{"compound": "MgSc2S4(100) [Fd-3m]/SiO2(001) [P41212] junction", "method": "r2SCAN+rVV10", "shortest film–substrate distance [Å]": 1.89}
{"compound": "CaF2(111) [Fm-3m] on top of Sb2Te3(0001) [R-3m], fit 2", "method": "r2SCAN+rVV10 with HSE06 band edges", "barrier height for holes going from the film to the substrate [eV]": -5.01, "barrier height for electrons going from the substrate to the film [eV]": 4.27}
{"compound": "Au(111) [Fm-3m]/MgCl2(0001) [P-3m1] junction", "method": "r2SCAN+rVV10", "shortest film–substrate distance [Å]": 3.27, "interfacial dipole [eV]": 0.626}
{"compound": "Ge/GaAs0.5Sb0.5 on In0.1875Al0.125Ga0.6875As(110)", "method": "HSE06 + spin-orbit coupling", "barrier height for holes going from the first layer to the second layer [eV]": 0.0705, "calculated bandgap of the first layer [eV]": 0.447, "calculated bandgap of the second layer [eV]": 0.837}